With HLE17, we obtain for Mo14NbCu (space group Cmmm) an electronic DOS in a window of about ±0.4 eV centered on the Fermi energy of 0.794 states/eV per atom.
Calculations on CuGeF6 (space group P-3) with GGA-PBEsol (remark: doubtful: the average over energy may be far from the value at the Fermi level itself, and can even change the other way) yield an electronic DOS in a window of about ±0.4 eV centered on the Fermi energy of 0.273 states/eV per atom.
With DFT-LDA, we obtain for Fe3In (space group P63/mmc) (spins up-up-down) an electronic DOS in a window of about ±0.2 eV centered on the Fermi energy of 1.551 states/eV per atom, a spin polarization near the Fermi level of 5.05 %, a largest on-site spin moment of 2.147 Bohr magnetons and a ΔE vs. the FM-start solution of 244.0 meV per Fe atom.
Calculations on GaAl6NSb6 (space group Cm) with MACE-MPA-0 (machine-learned potential) (remark: without LO-TO splitting) yield a highest-frequency Γ mode without LO–TO splitting of 629 1/cm.
Calculations on C7H8N4S (space group P21) with rVV10 yield a directional harmonic mean hole mass ⟨1/mh*⟩⁻¹ of 3.685 m_e, a VRH shear modulus G of 5.82 GPa, a polycrystalline Young's modulus (Hill) of 15.33 GPa and a ν (Hill average) of 0.318.
With MS1, we obtain for Co2ZrMg (space group Fm-3m) an average volume per atom of 14.4 Å³/atom.
With SevenNet-l3i5 (machine-learned potential), we obtain for Zr2FeCo2 (space group Immm) (remark: without LO-TO splitting) a highest-frequency Γ mode without LO–TO splitting of 273 1/cm.
Calculations on GdLaH2I4 (space group C2/m) with rVV10 yield an average volume per atom of 28.8 Å³/atom.
With GGA-PBEsol, we obtain for Cd3Au4La (space group P4/mmm) an enthalpy of formation of -0.26 eV per atom.
With GGA-PBEsol, we obtain for Mg3CuO4 (space group Cmmm) a lowest optical phonon frequency at Γ (imaginary shown as negative) of 136.3 1/cm.
With GGA-PBEsol, we obtain for Pd8Fe (space group I4/mmm) an electronic DOS in a window of about ±0.2 eV centered on the Fermi energy of 1.030 states/eV per atom, a spin polarization near the Fermi level of -21.54 % and a largest on-site spin moment of 3.284 Bohr magnetons.
With GGA-PBE, we obtain for Fe2RuTi3Ge3 (space group Ima2) an average volume per atom of 14.1 Å³/atom.
With revTPSS, we obtain for ZrNb4C4 (space group I4/m) an electronic DOS in a window of about ±0.2 eV centered on the Fermi energy of 0.460 states/eV per atom.
With SevenNet-0 (machine-learned potential), we obtain for Bi3La5 (space group P63/mcm) an average volume per atom of 34.6 Å³/atom.
Calculations on CrBaF6 (space group Fm-3m) (up-up-down spin configuration) with DFT-LDA yield a calculated energy gap of 0.00 eV.
Calculations on Co3Ti (space group Fm-3m) with HSE (remark: doubtful) yield a calculated energy gap of 0.00 eV.
With GGA-PBEsol, we obtain for AlIn2As3 (space group Cm) (in the unit cell of In2AlSb3) (remark: doubtful) an electronic DOS in a window of about ±0.2 eV centered on the Fermi energy of 0.352 states/eV per atom.
With OFR2, we obtain for Al5PSb4 (space group R3m) (under biaxial strain of +1.5% in the (0001) plane) an average electron effective mass of 0.15 m_e.
With GGA-PBEsol, we obtain for CsH (space group Pm-3m) (under biaxial strain of +1% in the (111) plane) a lowest optical phonon frequency at Γ (imaginary shown as negative) of 335.5 1/cm, an average electronic part of the relative permittivity of 3.911, a n∞ (orientational average) of 1.978 and a Δn (ne − no) of -0.002. As measured, unstrained CsH (Fm-3m) has a refractive index of 1.28 (at 589 nm).
With MS0, we obtain for SbSeO (space group I4/mmm) an enthalpy of formation of -0.67 eV per atom.
Calculations on Sn2CuNiPd4 (space group Pmmm) (strained +4.5% in shear between [010] and [001]) with HISS yield an electronic DOS in a window of about ±0.2 eV centered on the Fermi energy of 0.305 states/eV per atom, an energy relative to the unstrained structure of 6.524 meV per atom and a shear stress σs of 3.069 GPa.
With r²SCAN+D3(BJ)-ATM+SOC, we obtain for InPd2Te (space group P-6m2) a calculated energy gap of 0.00 eV.
With PET-OMat-S (machine-learned potential), we obtain for Ir4CrV3Ta8 (space group Pm-3m) an average volume per atom of 15.9 Å³/atom.
With DFT-LDA, we obtain for Ni8N (space group Fm-3m) a magnetic moment of 0.23 μ_B/atom.
Calculations on PbGa2PtSr (space group I4mm) (pressure: 10 GPa) with SevenNet-l3i5 (machine-learned potential) (remark: doubtful: it relaxed to a cell whose proportions differ from the given one's by over 8%) yield an average volume per atom of 21.5 Å³/atom.
With vdW-DF-cx, we obtain for FeB-type MnB (space group Pnma) a calculated energy gap of 0.00 eV. Experimentally, MnB (Pnma) has a band gap of 0 eV (a metal, no gap).
With r²SCAN, we obtain for Ag5Pd4 (space group C2/m) an average volume per atom of 16.2 Å³/atom.
With r²SCAN, we obtain for Ru7Ni (space group Fm-3m) (remark: without LO-TO splitting) a highest-frequency Γ mode without LO–TO splitting of 206 1/cm.
With DFT-LDA, we obtain for Zn2K3F7 (space group I4/mmm) an enthalpy of formation of -2.95 eV per atom.
With GGA-PBEsol, we obtain for Co4VGe (space group Pmc21) (remark: doubtful: the cells may differ in a second way, such as a distortion that only some of them made, so their differences needn't come from the stated change) an average volume per atom of 10.9 Å³/atom.
Calculations on YAuSnS3 (space group Cmcm) (+1.5% biaxial strain in the (001) plane, other dimensions held) with PET-MAD-S 1.6+D3(BJ) (machine-learned potential) yield an energy relative to the unstrained structure of 3.416 meV per atom and an average in-plane normal stress (+ tensile, − compressive) of 1.461 GPa.
Calculations on Al7Cu2Pt5 (space group Cmmm) with r²SCAN yield a longest center-to-vertex distance in the Cu coordination polyhedron of 2.902 angstrom.